Computed values

formula  symmetry  case  theory  remark  result
amorphous gallium zinc oxide with an atomic Ga:Zn ratio of 1:2  -  O atom (of a hydroxyl; neighbours Zn at 1.87 Å (which has 4 O), Zn at 1.93 Å (4 O); H at 0.972 Å; 0.97 Å from the defect) at interstitial H (charge +1; as a hydroxyl; nearest metals Zn at 2.4 Å, Zn at 2.5 Å, Ga at 2.6 Å, Zn at 2.7 Å and Ga at 3.4 Å), 1 eV broadening, energies calibrated against the measured ZnO peak  LAK with a full core hole on r2SCAN geometries  not checked against measurements; a learned potential made the glass; includes a lasting rearrangement of the glass  peak cross-section of the O K-edge absorption (the only peak) 1.41 Mb
ZnO (P63mc) with Y on 1.39% of the Zn sites (5.9×10²⁰ cm⁻³)  -  periodic array of neutral dopants, at the undoped r2SCAN lattice, no spin-orbit coupling  r2SCAN meta-GGA  not checked against measurements  Fermi level above the conduction band edge 0.857 eV
CH3C(CH)OH(a) → CH3C(CH)O(a) + H(a) on the Ir(100) facet  -  -  harmonic transition-state theory on r2SCAN+rVV10//rev-vdW-DF2  the same calculation in rev-vdW-DF2 missed its lab check on barriers  log10 of the forward rate constant in s⁻¹ (200 °C) 10.0; log10 of the forward rate constant in s⁻¹ (300 °C) 10.6; log10 of the forward rate constant in s⁻¹ (400 °C) 11.0; log10 of the backward rate constant in s⁻¹ (300 °C, per site at unit coverages) 1.7
hydroxylated monoclinic HfO2(-111), with 2.3 terminal OH and 2.3 bridging OH per nm²  -  reaction O-H* + ZrBr4 → O-ZrBr3* + HBr (first ligand exchange), 1.31 nm² cell  HSE06-D3(BJ)//r2SCAN+rVV10  not checked against measurements; includes a rearrangement of the surface; other bonds change too  adsorption energy before reaction (negative if bound) -3.43 eV
diamond cubic Si  Fd-3m  Au on Si's site next to Ge on Si's site, charge +1, spin 1, about Cs symmetry, nucleus: Si with 4 Si at 2.35 to 2.36 Å, 5.94 Å from the atom with the most spin, mean of 4 alike  DD-PBE0 on HSE06 geometries  the ground state is unsure  net spin on the atom (in its Voronoi cell) 0.032 electrons
hexagonal GaN  -  arsenic–iron complex (As_{N}–Fe_{Ga}), charge 0, spin 5/2, about C3v symmetry, nucleus: Ga with 4 N at 1.94 to 1.97 Å, 4.71 Å from the atom with the most spin  r2SCAN on HSE06 geometries  the isotropic part lacks core polarization; in a test radical the isotropic part was over 25% off the all-electron value  isotropic ⁶⁹Ga hyperfine coupling a 6.42 MHz; axial ⁶⁹Ga hyperfine coupling b (A∥ = a + 2b) 0.63 MHz
diamond-cubic Ge  -  bismuth–nitrogen complex (Bi_{Ge}–N_{Ge}), at the measured lattice, charge 0, C3v symmetry, local vibrational mode: the only one, 2-fold degenerate  RPBE  -  harmonic wavenumber (64-site cell, one k-point) 540 cm-1
ordered Hf0.5Zr0.5O2  Pc, #7  fluorine–hydrogen complex (F_{O}–H_{i}), O site, 1 Hf + 2 Zr neighbours at a mean 2.11 Å, net moment 1 μB at charge +1 and 0 μB at charge 0, metastable form at charge 0  DD-r2SCAN  one charge is never the lowest (negative U)  transition level above valence band (+1/0) 5.60 eV; transition level below conduction band (+1/0) 0.73 eV
reaction H2O* + O* → 2 OH* on Al/Cu-terminated η2-CuAl(001) (axes b < c < a)  -  -  rev-vdW-DF2  this method missed its lab check  activation barrier from the separately adsorbed reactants 0.19 eV
amorphous InGaZnO_x (In/Ga/Zn molar ratio 1/2/1)  -  O atom (neighbours Ga at 1.89 Å (which has 5 O), Zn at 2.04 Å (4 O), In at 2.19 Å (6 O), In at 2.32 Å (7 O)), no defects, quench #7, broadening = 1 eV, energy calibrated to expt. ZnO peak  r2SCAN with a full core hole  such values missed their lab check; a learned potential made the glass  onset of the O K-edge absorption (where the cross-section reaches 0.25 Mb) 531.77 eV; centroid of the O K-edge absorption (over 528 to 548 eV) 538.60 eV; peak energy of the O K-edge absorption (1st of 4 peaks) 535.9 eV; peak energy of the O K-edge absorption (2nd of 4 peaks) 538.6 eV; peak energy of the O K-edge absorption (3rd of 4 peaks) 542.1 eV; peak energy of the O K-edge absorption (4th of 4 peaks) 545.5 eV
Pt2Al3  P-3m1  free-standing 2.08 nm thick (0001) film, 20 atomic layers, both faces Al-terminated and cut 0.97 Å above the next Pt layer, 300 K, current along [1-100]  r2SCAN meta-GGA  not checked against measurements  ballistic conductance per width (Fermi level shifted by -0.2 eV) 13.6 G₀/nm; ballistic conductance per width (Fermi level shifted by -0.1 eV) 13.0 G₀/nm; ballistic conductance per width (Fermi level shifted by +0.1 eV) 11.7 G₀/nm; ballistic conductance per width (Fermi level shifted by +0.2 eV) 10.9 G₀/nm
Ru  P63/mmc, #194  randomly distributed Ar_Ru substitutional defects, defect-to-lattice-site ratio 3.1:100  DFT (PBEsol)  -  typical distance from Ar to the nearest Ar 3.25 Å; typical distance from Ar to the nearest Ru 2.56 Å; typical distance from Ru to the nearest Ru 2.59 Å
bixbyite In2O3  Ia-3  interstitial H next to interstitial O, net spin 1 μB at charge 0 and 0 μB at charge -1  DD-r2SCAN  one charge is never the lowest (negative U); such barriers missed their lab check, and real ones can be far lower  classical capture barrier from the configuration-coordinate curves (electron capture at charge 0) 0.00 eV; Marcus capture barrier (electron capture at charge 0) 0.00 eV
GaP  F-43m, #216  perfect 0° (screw) dislocation, dislocation with b = 1/2⟨110⟩ lying along ⟨110⟩, lowest-lying core structure located, periodic dipole model, 19 Å between cores  r2SCAN meta-GGA  not checked against measurements; a split core, whose energy depends on the cell; the lowest core is split in two, so its energy depends on the cell  core energy (core radius b) 0.433 eV/Å; line energy (core and elastic parts) 0.868 eV/Å
clean GaAs(110) slab  -  C atom (bonded to 3 H and N; one of 8 alike) of intact adsorbed Ti(NMe2)4, areal coverage of 0.74 per square nanometer  r2SCAN ΔSCF on r2SCAN+rVV10 geometries  not checked against measurements  core-level C 1s binding-energy shift (relative to C bonded to 3 H and N in gaseous Ti(NMe2)4, a mean over 8 such atoms) 0.37 eV; initial-state part of the C 1s shift (relative to C bonded to 3 H and N in gaseous Ti(NMe2)4, a mean over 8 such atoms) 1.58 eV; final-state (screening) part of the C 1s shift (relative to C bonded to 3 H and N in gaseous Ti(NMe2)4, a mean over 8 such atoms) -1.21 eV
threefold-coordinated Si with two O and one Si neighbours and an unpaired dangling bond, near the SiO2/Si(110) interface  -  1.4 Å into the amorphous SiO2 from interface 1, total charge 0, reaction: among the atoms of Si• + H2S, a step that breaks S-H and forms Si-H  r2SCAN meta-GGA  one path at one site in one model; the reactants have a lower arrangement; the products have a lower arrangement; not checked against measurements  reaction energy (final less initial state) -0.18 eV
gaseous FeCp(SiH3)(CO)2  -  name: dicarbonyl(cyclopentadienyl)(silyl)iron  G0W0@ωB97X-D3(BJ)//ωB97X-D3(BJ)  not checked against measurements  binding energy of occupied level 13 (counted from the highest, with levels of like energy grouped) 15.4 eV; binding energy of occupied level 14 (counted from the highest, with levels of like energy grouped) 15.5 eV; binding energy of occupied level 15 (counted from the highest, with levels of like energy grouped) 15.9 eV; binding energy of occupied level 16 (counted from the highest, with levels of like energy grouped) 17.3 eV; binding energy of occupied level 17 (counted from the highest, with levels of like energy grouped) 18.3 eV; binding energy of occupied level 18 (counted from the highest, with levels of like energy grouped) 18.5 eV
α-cristobalite SiO2(101) surface with 4.9 single silanol groups per nm²  -  band of the O-H stretch of hydrogen-bonded OH bonded to Al and Si (one mode per cell) at the reacting site after the step Al-O-H* + HfCl4 → Al-O-HfCl3* + HCl (earlier: AlMe3 monomer binds at O-H and loses Me as CH4, then H2O replaces the grafted group's Me with OH, releasing CH4 (twice)), slab model with a cell area of 1.6 nm²  r2SCAN+rVV10  not checked against measurements; the product may have lower forms  infrared intensity (per cell, field normal to the surface) 240 km/mol
Mo  Im-3m, #229  randomly distributed S_Mo substitutional defects, N_defects/N_sites = 12.0/100, static ions, directional average  r2SCAN + Kubo-Greenwood on PBEsol geometries  -  residual resistivity 86.0 μΩ cm; residual resistivity per defect concentration 7.2 μΩ cm per % of sites
amorphous indium zinc oxide with an atomic In:Zn ratio of 1:3  -  O atom (bonded to 2 In and 2 Zn; 2.92 Å from the defect) at an O vacancy holding one H (charge +1; as H on metal; the missing O was bonded to 4 Zn; nearest metals Zn at 1.9 Å, Zn at 2.0 Å, Zn at 2.0 Å, Zn at 3.0 Å and Zn at 3.5 Å)  HSE06 on r2SCAN geometries  such values missed their lab check; a learned potential made the glass; the sign means little, as η is near 1  quadrupole coupling C_Q of ¹⁷O 2.37 MHz
dissociation of adsorbed Al(CH3)3 into adsorbed Al(CH3)2 and CH3 on Al-terminated Al3Ta(110) with 7.2 preadsorbed Br atoms per nm²  -  periodic surface cell of 1.4 square nanometres  optB88-vdW//rev-vdW-DF2  the same calculation in rev-vdW-DF2 missed its lab check on clean surfaces' barriers; the layer has a lower arrangement that the search missed; the surface itself rearranges; counts from the reactant's rearranged layer; may include a further rebuilding of the surface; any barrier to entering the layer is left out  energy of the transition state relative to the gas-phase reactant -0.21 eV
one Re adatom on free-standing monolayer 1H-MoS2 with three vacant S columns around one ring  -  adsorbed state, 75-atom supercell of the sheet  r2SCAN+rVV10  -  highest filled level relative to the vacuum (on the atom's side) -5.52 eV; lowest empty level relative to the vacuum (on the atom's side) -5.01 eV
amorphous InGaZnO_x (In/Ga/Zn molar ratio 5/1/6)  -  Zn atom (bonded to 4 O at 1.96 to 2.12 Å), defect-free, melt-quenched sample 6  HSE06 on r2SCAN geometries  such values missed their lab check; a learned potential made the glass  quadrupole coupling C_Q of ⁶⁷Zn 17.3 MHz
amorphous InGaZnO_x (In/Ga/Zn molar ratio 2/3/1)  -  In atom (bonded to 4 O; to 5 O without the defect; 2.30 Å from the defect) at an O vacancy (charge +2; the missing O was bonded to 1 In, 1 Ga and 1 Zn; nearest metals Zn at 1.7 Å, Ga at 1.9 Å, In at 2.3 Å, Ga at 3.5 Å and Ga at 3.8 Å)  r2SCAN meta-GGA  such values missed their lab check, which had only other elements; a learned potential made the glass  quadrupole coupling C_Q of ¹¹⁵In 468 MHz; field-gradient asymmetry η 0.20